At the DFT-PBEsol level, a neutral missing Cu atom in CaCu3Sn4O12 (calcium copper tin oxide) [Im-3] (40-atom supercell) (remark: doubtful) shows a theoretical widest gap near the Fermi level of 0.291 eV. At the DFT-HSE06 level, a neutral I vacancy (site 2 of 3) in CsBe2I5 [C2] (32-atom cell) shows a theoretical widest gap near the Fermi level of 2.742 eV, a theoretical gap between filled and empty levels of 1.831 eV, a net spin moment of the cell of 1 μB and a largest spin moment on one atom of 0.319 μB. At the TASK level, substitutional Bi on the Hf site in ZrHfSSe3 [P-3m1] (1/8 substitution) (remark: doubtful) shows a theoretical widest gap near the Fermi level of 0.901 eV. At the HSE06+D3(BJ) level, substitutional P on the S site (site 1 of 6) in HfZrTiS6 (hafnium zirconium titanium sulfide) [P3m1] (1/24 substitution) (remark: doubtful) shows a theoretical widest gap near the Fermi level of 0.829 eV, a net spin moment of the cell of 0.000 μB and a largest spin moment on one atom of 0.000 μB.